First-principles data

Calculations on PbBi2ZrO6 (R3) (R3 ordered phase, 40% dissimilar pairs) with HSE06 (remark: doubtful: it includes the strain energy of another functional's geometry) yield a configurational energy relative to the ordered R3 structure containing 100% unlike pairs of -18.45 meV/atom.
Calculations on Sc2InGaO6 (R3) (R3 order with 12% unlike pairs) with PBE yield a configurational energy relative to the ordered R3 structure containing 100% unlike pairs of -8.419 meV/atom.
With MACE-MPA-0 (machine-learned potential), we obtain for YGaAl2O6 (R32) (R3 order with 25% unlike pairs) a configurational energy relative to the ordered R3 structure containing 100% unlike pairs of 62.30 meV/atom.